Calculated properties

Within r2SCAN meta-GGA, Pt4SiGe3 (Pm) (+2% biaxial strain in the (001) plane) is found to have a density of states within about 0.2 eV of the Fermi energy of 0.238 states/eV per atom, a strain energy per atom of 8.949 meV per atom and a mean in-plane stress σ∥ (positive = tensile) of 4.396 GPa.
Within DFT (PBEsol), Zr2Nb4C3 (zirconium niobium carbide) (P-3m1, trigonal) is found to have a density of states within about 0.2 eV of the Fermi energy of 0.626 states/eV per atom.
A 2D form of ordered Ta0.5Nb0.5S0.25Se1.75 was studied in WC, where its density of states within about 0.2 eV of the Fermi energy equals 0.580 states/eV per atom.
SnReSe4 (tin rhenium selenide) (P2/m, monoclinic) was studied in rev-vdW-DF2, where its density of states within about 0.2 eV of the Fermi energy equals 0.656 states/eV per atom, its spin polarisation near the Fermi level equals 17.74 % and its largest on-site spin moment equals 0.746 Bohr magnetons.
Within LDA (VWN), Sb2RuFeO6 (C2/m, monoclinic) is found to have a density of states within about 0.2 eV of the Fermi energy of 0.765 states/eV per atom, a spin polarisation near the Fermi level of -30.72 % and a largest on-site spin moment of 3.054 Bohr magnetons.
CsCl-type YZn was studied in PW91, where its density of states within about 0.2 eV of the Fermi energy equals 1.144 states/eV per atom and its average Fermi velocity equals 2.977 10⁵ m/s.
the Au-Cu-Sn compound Au2CuSn (P21/m, monoclinic) was studied in r2SCAN+D3(BJ), where its density of states within about 0.2 eV of the Fermi energy equals 0.269 states/eV per atom.
LiCaAlP2 (lithium calcium aluminum phosphide) (Pmmm, orthorhombic) (-2.25% biaxial strain in the (001) plane) was studied in PBEsol+D3, where its density of states within about 0.2 eV of the Fermi energy equals 0.490 states/eV per atom.